Calculated properties

With HSE, we obtain for Ni2Se (nickel selenide) (space group Cmcm, No. 63) (+1% uniaxial strain along [001]) a calculated band gap of 0.00 eV. Calculations on intermetallic MoCo3Pt2Ni2 (space group P-4m2, No. 115) (at 4 GPa) with MACE-MPA-0 (machine-learned potential) yield an average volume per atom of 12.6 Å3/atom. Calculations on CdGa4P4Se (space group Cm, No. 8) with r²SCAN yield an average volume per atom of 21.6 Å3/atom. With GGA-PBEsol, we obtain for intermetallic Ti6NiBi2 (space group P-62m, No. 189) a stiffness matrix element C33 of 158.2 GPa, a stiffness matrix element C44 of 74.94 GPa, a polycrystalline Poisson's ratio ν (Hill average) of 0.284, a polycrystalline P-wave velocity of 4.981 km/s, a polycrystalline shear wave velocity of 2.737 km/s and a Debye characteristic temperature from elastic data of 347.7 K. With r²SCAN, we obtain for Cr7Ge (space group Pm-3) a unit cell dimension a of 4.535 Å, a density of 7.775 g/cm³ and a longest Cr–neighbour distance in the first coordination sphere of 2.777 Å. Calculations on intermetallic Ba2Au2Zn (space group C2/m, No. 12) with HSE03 yield a density of states within about 0.2 eV of the Fermi energy of 0.613 states/eV per atom. With r²SCAN, we obtain for BeCd3S2Te2 (space group R3m, No. 160) a calculated band gap of 0.58 eV. Calculations on BaPdAs (barium palladium arsenide) (space group P-6m2, No. 187) with r²SCAN yield an average volume per atom of 26.2 Å3/atom. With HSE, we obtain for K3Ag2AuAs2 (potassium silver gold arsenide) (space group C2/m, No. 12) an average volume per atom of 28.4 Å3/atom. With MACE-MPA-0 (machine-learned potential), we obtain for intermetallic ZrAg5 (space group P4/mmm, No. 123) (remark: without LO-TO splitting) a highest Γ-point phonon frequency of 154 cm^-1. With r²SCAN, we obtain for N2SU2 (space group P-3m1, No. 164) a calculated band gap of 0.00 eV. Calculations on intermetallic VCu5 (space group Cmmm, No. 65) (on the lattice of VIr5) with LDA yield a density of states within about 0.2 eV of the Fermi energy of 0.776 states/eV per atom, a spin polarization P close to the Fermi level of 32.74 % and a maximum local spin moment of 2.098 μB. Calculations on H2SSr2 (space group P-3m1, No. 164) with SG4 yield a bulk elastic modulus of 44 GPa. With HSE, we obtain for intermetallic VRe2 (space group Fd-3m, No. 227) a magnetization M of 0.61 μB/atom. With r²SCAN, we obtain for HfRh4Ag2Si (hafnium rhodium silver silicide) (space group P4/mmm, No. 123) (remark: doubtful) a stiffness matrix element C33 of 239.1 GPa. Calculations on Zn3InAlSe6 (zinc indium aluminum selenide) (space group R3, No. 146) with r²SCAN yield a calculated minimum direct band gap of 1.845 eV. With PET-OMat-S (machine-learned potential), we obtain for CoNiB2 (space group Amm2) a lowest Γ-point phonon frequency excluding acoustic modes (imaginary reported as negative) of 225.8 cm^-1. Calculations on intermetallic TiPdNiAl (space group P-6m2, No. 187) (-1% biaxial strain in the (10-10) plane) with PET-OMat-S (machine-learned potential) yield an average volume per atom of 14.6 Å3/atom. Calculations on As2BiLa4Te (space group P2/m, No. 10) with HSE yield a lowest Γ-point phonon frequency excluding acoustic modes (imaginary reported as negative) of 64.49 cm^-1. Calculations on MoCl6 (molybdenum chloride) (space group P-31m, No. 162) (at 2 GPa) with rev-vdW-DF2 (remark: doubtful) yield a CBM effective mass of 0.71 m_0. With r²SCAN+D3(BJ), we obtain for C8H20AsLiO4 (space group C2/c, No. 15) (at 6 GPa) (remark: without LO-TO splitting) a highest Γ-point phonon frequency of 3183 cm^-1. With r²SCAN+rVV10, we obtain for Mo2CrRuN4 (molybdenum chromium ruthenium nitride) (space group P3m1, No. 156) (P3m1 order with 9% unlike pairs) a density of states within about 0.4 eV of the Fermi energy of 0.617 states/eV per atom and an energy per atom referenced to the P-3m1-ordered phase with 18% unlike pairs of 78.17 meV atom⁻¹. Calculations on intermetallic Hf3FeCo2 (space group P-3m1, No. 164) with MACE-MPA-0 (machine-learned potential) yield a shear modulus (VRH average) of 63.08 GPa, an aggregate Young's modulus Y (VRH) of 164.8 GPa, a stiffness matrix element C11 of 226.6 GPa, a stiffness matrix element C12 of 100.4 GPa, a stiffness matrix element C13 of 100.0 GPa and a stiffness matrix element C33 of 224.2 GPa. With SevenNet-0 (machine-learned potential), we obtain for intermetallic V2FeIr9 (space group P4/mmm, No. 123) (remark: not the ground state) a lowest Γ-point phonon frequency excluding acoustic modes (imaginary reported as negative) of 57.19 cm^-1. Calculations on LaYSi2O7 (space group C2) (C2 order with 100% unlike pairs) with r²SCAN yield an average volume per atom of 13.7 Å3/atom. Calculations on TaTiC (space group R3m) with SevenNet-l3i5 (machine-learned potential) (remark: without LO-TO splitting) yield a highest Γ-point phonon frequency of 653 cm^-1. Calculations on V5B6 (vanadium boride) (space group Cmmm, No. 65) with PET-OMat-S (machine-learned potential) yield a formation energy from the elements of -0.82 eV per atom. Calculations on TaNbCo2Al4 (space group P-4m2) with r²SCAN yield a density of states within about 0.2 eV of the Fermi energy of 0.496 states/eV per atom. Calculations on CaPdP (space group P63/mmc) (+1% biaxial strain in the (10-10) plane) with PET-OMat-S (machine-learned potential) yield an average volume per atom of 20.6 Å3/atom. With LDA, we obtain for intermetallic CoV (space group Pm-3m, No. 221) a density of states within about 0.2 eV of the Fermi energy of 1.371 states/eV per atom, a ⟨vF⟩ of 2.303 10⁵ m/s, a spin polarization P close to the Fermi level of 46.19 % and a maximum local spin moment of 1.201 μB. Calculations on Br4C4S3 (space group P-1, No. 2) (at 1 GPa) with r²SCAN+D3(BJ) yield a calculated band gap of 1.41 eV. Calculations on Nb (space group Fd-3m, No. 227) with r²SCAN yield a polycrystalline Poisson's ratio ν (Hill average) of 0.375, a polycrystalline P-wave velocity of 5.426 km/s, a polycrystalline shear wave velocity of 2.428 km/s and a Debye characteristic temperature from elastic data of 307.2 K. As measured, Nb (Im-3m) has a longitudinal speed of sound of 5.06 km/s, a transverse speed of sound of 2090 m/s and a Debye temperature of 276 K (calorimetric, low-temperature limit). As measured, Nb (bcc, Im-3m) has a Poisson's ratio of 0.4 (polycrystal, from sound speeds, textured <110> along BD).